Computed values

- SnPbSe2 (space group P4/mmm): DFT-PBEsol (remark: doubtful: the cell and its end members may not have kept one structure) enthalpy of mixing ΔH_mix from the Fm-3m end members PbSe and SnSe 7.325 meV/atom